Simulation summary

According to optB88-vdW//rev-vdW-DF2, the ring-to-chain isomerization of adsorbed C6 on Ir(211) (chain-C6: a chain of bare carbon atoms, ring-C6: a ring of bare carbon atoms) (remark: the same calculation in rev-vdW-DF2 missed its lab check) has an E_a from the adsorbed reactant of 0.90 eV.
At the RPBE//rev-vdW-DF2 level, the reaction RuO(tmm)* → RuO* + tmm* on Ru(0001) (tmm: trimethylenemethane) shows an E_a from the adsorbed reactant of 0.46 eV.
At the r2SCAN+rVV10//rev-vdW-DF2 level, the dissociation of adsorbed CH2CH into adsorbed CH2 and CH on the Al-terminated Al3Ta(110) surface (remark: the same calculation in rev-vdW-DF2 missed its lab check) shows an E_a from the adsorbed reactant of 1.22 eV.
According to optB88-vdW//rev-vdW-DF2, the reaction Rh(cod)* → Rh(cyclo[CH2CH2CHCHCH2CHCHCH])* + H* on Rh(111) precovered with 4.0 N per nm² (1.01 nm² cell, cod: 1,5-cyclooctadiene) (remark: the same calculation in rev-vdW-DF2 missed its lab check on clean surfaces' barriers; the barrier may be too low, as DFT didn't follow the whole path) has an E_a from the adsorbed reactant of 1.18 eV, a reverse barrier referenced to the products adsorbed separately of 0.56 eV and a ΔΔE_TS (covered − clean, each vs. gas phase) of -0.18 eV.
According to optB88-vdW//rev-vdW-DF2, the reaction MoH2Cp2* → MoH2(cyclo[CCHCHCHCH])(Cp)* + H* on Si-terminated hexagonal MoSi2(10-11) (remark: the same calculation in rev-vdW-DF2 missed its lab check) has an E_a from the adsorbed reactant of 1.03 eV and an apparent activation energy relative to the gas-phase reactant of -0.31 eV.
According to RPBE//rev-vdW-DF2, HF* → F* + H* on Al/Rh-terminated RhAl(110) has an E_a from the adsorbed reactant of 0.29 eV and an apparent activation energy relative to the gas-phase reactant of 0.20 eV.
At the r2SCAN+rVV10//rev-vdW-DF2 level, loss of a C atom from CH2C(O)CHC(C)O* to the Co(0001) surface, leaving CH2C(O)CHCO* + C* (remark: the same calculation in rev-vdW-DF2 missed its lab check; its magnetic state may differ from rev-vdW-DF2's) shows an E_a from the adsorbed reactant of 1.36 eV.
According to r2SCAN+rVV10//rev-vdW-DF2, the surface step cyclo[CCH2CHCHCHCHCHCH]* → cyclo[CCHCHCHCHCHCHCH]* + H* on the Al-terminated θ-CuAl2(001) surface (remark: the same calculation in rev-vdW-DF2 missed its lab check) has an E_a from the adsorbed reactant of 1.18 eV.
According to r2SCAN+rVV10//rev-vdW-DF2, NH3* → NH2* + H* on Mo(110) precovered with 2.7 CH2CHCH2/nm² (supercell area of 1.12 nm²) (remark: the same calculation in rev-vdW-DF2 missed its lab check on clean surfaces' barriers; the barrier may be too high, as the path starts above the reactants' lowest state) has an E_a from the adsorbed reactant of 0.86 eV, a reverse barrier referenced to the products adsorbed separately of 1.90 eV and a ΔΔE_TS (covered − clean, each vs. gas phase) of 0.36 eV.
According to r2SCAN+rVV10//rev-vdW-DF2, the reaction MoO2Cl* → MoOCl* + O* on Si-terminated Mo3Si(110) (remark: the same calculation in rev-vdW-DF2 missed its lab check; the barrier may be far too high, as the path may not begin at the reactant's lowest pose) has an E_a from the adsorbed reactant of 0.85 eV.
According to optB88-vdW//rev-vdW-DF2, the reaction CH3OH* → CH2OH* + H* on Si-terminated C49-TiSi2(021) (axes a < c < b) (remark: the same calculation in rev-vdW-DF2 missed its lab check) has an E_a from the adsorbed reactant of 1.33 eV and an apparent activation energy relative to the gas-phase reactant of 0.82 eV.
At the optB88-vdW//rev-vdW-DF2 level, the reaction SiIN(CH3)2* → SiN(CH3)2* + I* on Si-terminated NbSi2(10-12) (remark: the same calculation in rev-vdW-DF2 missed its lab check) shows an E_a from the adsorbed reactant of 0.46 eV.
According to optB88-vdW//rev-vdW-DF2, the elementary step W(CH3)2(CH)* + * → W(CH3)2* + CH* on W(110) (remark: the same calculation in rev-vdW-DF2 missed its lab check; the saddle has no imaginary mode on a rigid slab; the barrier may be too low, as DFT didn't follow the whole path) has an E_a from the adsorbed reactant of 0.41 eV.
According to optB88-vdW//rev-vdW-DF2, the reaction CHOH* → HCO* + H* on Al/Sc-terminated Al3Sc(111) (remark: the same calculation in rev-vdW-DF2 missed its lab check) has an E_a from the adsorbed reactant of 0.69 eV.
At the rev-vdW-DF2 level, SiCl2OCH(CH2N(CH3)2)(CH3)_ad → dmap_ad + SiCl2_ad at the (111) surface of NiSi2 (Si-terminated) (dmap: 1-dimethylamino-2-propoxide) (remark: this method missed its lab check) shows an E_a from the adsorbed reactant of 0.60 eV.
At the RPBE//rev-vdW-DF2 level, C2H5* -> C2H4* + H* on γ-TiAl(110) with Al termination shows an E_a from the adsorbed reactant of 1.17 eV.